Calculated properties

monoclinic ReWS2Te2 [Cm], at 6 GPa; rVV10; mean density of states in a window of roughly ±0.4 eV centred on EF: 0.239 states/eV per atom